Simulation summary

DD-PBE0 on HSE06 geometries run on baddeleyite-type hafnia, hafnium-site lanthanum complexed with hafnium-site niobium, charge +1, spin 1/2, about C1 symmetry, nucleus: Hf with 7 O at 2.00 to 2.42 Å, 2.2 Å from the atom with the most spin (remark: the isotropic part lacks core polarization) finished: isotropic component of the ¹⁷⁷Hf hyperfine tensor = -23.9 MHz, ¹⁷⁷Hf dipolar HFC A_dip (A∥ = A_iso + 2A_dip) = -1.00 MHz